DFT results

We ran HSE06 on FePdPt3 (space group Cm) and found that its ΔHf is -0.31 eV/atom.